First-principles data

formula  case  method  remark  average bond length d of OH with 3 cation neighbors on the lower-vacuum-level side [angstrom]  average Bader charge of OH bridging 3 cations on the termination with the lower vacuum level [e]  mean q_Bader of H₂O bound to 1 cation (face with lower E_vac) [e]
a free-standing (111) film of 5 cation layers cut from cubic P-43m HfO2  with 4 H2O taken up on each face per 44 Å² cell  r2SCAN+rVV10  not checked against measurements; the film left that phase as it relaxed, and what it became depends on the search; some molecules are loosely bound and turn easily; sensitive to the arrangement of H  2.28  -0.69  -0.02